Task: estimate the transition-state theory on ωB97M-V//r2SCAN+rVV10 result for the reaction [C8H11O2Si]* + Ru(tmm)(CO)3 → [C8H11O2Si]Ru(tmm)(CO)2* + CO (Ru(tmm)(CO)3 = tricarbonyl(trimethylenemethane)ruthenium) at a full inhibitor layer of trimethoxy(phenyl)silane (bound by SiPh(OMe)3 + H* → SiC8H11O2* + CH4O; 2.1 per nm²), less one molecule per cell, on amorphous SiO2 with 4.1 OH per nm² (1.45 nm² cell, gas at 10 Pa) (remark: not checked against measurements; an unconfirmed saddle; one patch of a glass that a learned potential made; the reference layer relaxed to a lower form; the separated products may be too high; the slab has a lower form; with estimated vibrations).
Answer: log10(net TOF / s⁻¹) at 150 °C, without competing reactions -19.7, log10(net TOF / s⁻¹) at 250 °C, without competing reactions -16.3 and log10(net TOF / s⁻¹) at 350 °C, without competing reactions -13.9